Task: estimate the PBEsol result for a (110) slab of BaPdS₂ (#63) (5.7 Å thick layer).
Answer: ionization potential 3.37 eV